DFT results

PdNiGe in P4/nmm, tetragonal, As-for-Ni substitution, on 1 of 8 sublattice sites
functional: PBEsol
substitution energy: 3.12 eV

La3Co2Ge4 in C2/m, Bi substituting for Ge (3-fold site), 1 in 12
functional: PET-OMat-S (machine-learned potential)
substitution energy: 0.84 eV

copper indium telluride in I-42d, tetragonal, Cd-for-In substitution, on 1 of 8 sublattice sites
functional: r²SCAN
remark: doubtful
substitution energy: 0.10 eV

BaInSb in Pnma, orthorhombic, Si-for-Sb substitution, on 1 of 8 sublattice sites
functional: AM05
remark: doubtful: it includes the strain energy of another functional's geometry
substitution energy: 1.26 eV

lithium hexatitanate in C2/m, monoclinic, Ta-for-Ti substitution (site 2 of 3), on 1 of 12 sublattice sites
functional: r²SCAN
substitution energy: 1.19 eV

CaGa4O7 in C2/c, monoclinic, Ge-for-Ga substitution (site 1 of 2), on 1 of 8 sublattice sites
functional: MACE-MPA-0 (machine-learned potential)
substitution energy: 1.44 eV

CuHf2Bi3 in P-4m2, tetragonal, Pd-for-Cu substitution, on 1 of 4 sublattice sites
functional: r²SCAN
substitution energy: -0.93 eV

TaRu5Al4 in P4/mmm, tetragonal, Mn-for-Ru substitution (next to 4 Al, 6 Ru and 4 Ta), on 1 of 20 sublattice sites
functional: r2SCAN+rVV10
substitution energy: 1.29 eV

LaPd7 in Fm-3m, Zr substituting for La, 1 in 4
functional: LDA
remark: doubtful: it includes the strain energy of another functional's geometry
substitution energy: -0.64 eV

Au3Ag2Zn2 in C2/m, monoclinic, Cu-for-Zn substitution, on 1 of 8 sublattice sites
functional: MS-PBEl
remark: doubtful: it includes the strain energy of another functional's geometry
substitution energy: 0.43 eV

Sr2Au3Ga4Sb in C222, orthorhombic, In-for-Ga substitution (site 1 of 3), on 1 of 12 sublattice sites
functional: MS-PBEl
remark: doubtful: it includes the strain energy of another functional's geometry
substitution energy: 0.18 eV

Sc2Ru12P7 in P-6, hexagonal, Cl-for-P substitution (7-fold site), on 1 of 14 sublattice sites
functional: r2SCAN+D3(BJ)
substitution energy: 3.86 eV

α-cristobalite germanium oxide in P41212, tetragonal, Fe-for-Ge substitution, on 1 of 8 sublattice sites
functional: LDA
substitution energy: 2.81 eV

monoclinic tungstic oxide in P21/c, monoclinic, Pd-for-W substitution (site 1 of 2), on 1 of 8 sublattice sites
functional: LDA
remark: doubtful: it includes the strain energy of another functional's geometry
substitution energy: 10.96 eV

Ti3In in Pm-3m, cubic, Au-for-In substitution, on 1 of 8 sublattice sites
functional: PBEsol
substitution energy: -0.49 eV

KLa2TaO6 in R3, rhombohedral, Cs-for-K substitution, on 1 of 4 sublattice sites
functional: r²SCAN
substitution energy: 0.66 eV

Al6PAs5 in C222, orthorhombic, Sb-for-As substitution (site 1 of 3), on 1 of 10 sublattice sites
functional: PBEsol
substitution energy: 0.87 eV

ordered InAs0.75Sb0.25 in Pmm2, orthorhombic, Sn-for-As substitution (site 2 of 2), on 1 of 12 sublattice sites
functional: LDA
remark: doubtful: it includes the strain energy of another functional's geometry
substitution energy: 1.06 eV

ScRh3Si7 in R-3c, rhombohedral, Pb-for-Si substitution (9-fold site), on 1 of 28 sublattice sites
functional: HSE06
substitution energy: 2.75 eV

GaAl4PAs4 in P1, Sb substituting for As (site 4 of 4), 1 in 12
functional: AM05
remark: doubtful: it includes the strain energy of another functional's geometry
substitution energy: 0.88 eV

Mg3VRh4 in R-3m, rhombohedral, Cu-for-Rh substitution (next to 7 Mg, 6 Rh and 1 V), on 1 of 16 sublattice sites
functional: PBEsol
substitution energy: 0.91 eV

Mg2Sc3Ni3 in P63/mcm, hexagonal, Co-for-Ni substitution, on 1 of 12 sublattice sites
functional: MACE-MPA-0 (machine-learned potential)
substitution energy: 0.46 eV

NbMo2Se4Te2, Bi substituting for Mo (next to 6 Se) in a sheet, 1 in 6
functional: PBEsol
substitution energy: 3.43 eV

ScInGaN3 in C2/m, monoclinic, Cd-for-Ga substitution (site 1 of 2), on 1 of 4 sublattice sites
functional: PET-MAD-S 1.6 (machine-learned potential)
substitution energy: 2.61 eV

Y4RhAl in F-43m, cubic, Ge-for-Al substitution, on 1 of 4 sublattice sites
functional: PBEsol
substitution energy: -0.50 eV

In2Ga3N5 in I-4m2, O substituting for N (site 2 of 3), 1 in 25
functional: r²SCAN
substitution energy: -1.83 eV

beta-CuCNS in P63mc, hexagonal, vanadium-for-Cu substitution, on 1 of 8 sublattice sites
functional: r²SCAN
substitution energy: 0.80 eV

indium(III) antimonide-IV in Cmcm, orthorhombic, Mn-for-In substitution (site 2 of 2), on 1 of 12 sublattice sites
functional: PBEsol
remark: doubtful
substitution energy: 1.06 eV

A15 V3Co, Bi-for-vanadium substitution, on 1 of 24 sublattice sites
functional: r²SCAN
substitution energy: 2.37 eV

NaBH3 in P-1, triclinic, K-for-Na substitution, on 1 of 12 sublattice sites
functional: HSE06
substitution energy: -0.11 eV

BaCaZn2Ga2 in P-3m1, Tl substituting for Ga, 1 in 8
functional: LDA
remark: doubtful: it includes the strain energy of another functional's geometry
substitution energy: 0.26 eV

InGa2As3 in Pmm2, orthorhombic, Al-for-Ga substitution (site 2 of 3), on 1 of 8 sublattice sites
functional: r²SCAN
substitution energy: -0.34 eV